Simulation summary

[GGA-PBEsol] SrIr2In2 (I4/mmm, tetragonal) (remark: without LO-TO splitting): highest Γ-point phonon frequency = 212 1/cm
[r²SCAN] ordered Ga0.5Al0.5P (P-4m2, tetragonal) (remark: without LO-TO splitting): highest Γ-point phonon frequency = 440 1/cm
[GGA-PBEsol] BSi2As (I-42d, tetragonal), -0.75% biaxial strain in the (001) plane (remark: without LO-TO splitting): highest Γ-point phonon frequency = 753 1/cm
[GGA-PBEsol] TiMoPtAl (Pmmm, orthorhombic) (remark: without LO-TO splitting): highest Γ-point phonon frequency = 344 1/cm
[GGA-PBEsol] La3AlS6 (P3m1) (remark: without LO-TO splitting): highest Γ-point phonon frequency = 350 1/cm
[r²SCAN] cubic WO3, +4.5% shear strain between [001] and [110] (remark: without LO-TO splitting): highest Γ-point phonon frequency = 606 1/cm
[HSE] RuPt (P4/mmm, tetragonal), +5.4% shear strain between [100] and [001] (remark: without LO-TO splitting): highest Γ-point phonon frequency = 225 1/cm
[vdW-DF3-opt2] CsScS2 (P63/mmc, hexagonal), -4.5% uniaxial strain along [1-100] (remark: without LO-TO splitting): highest Γ-point phonon frequency = 371 1/cm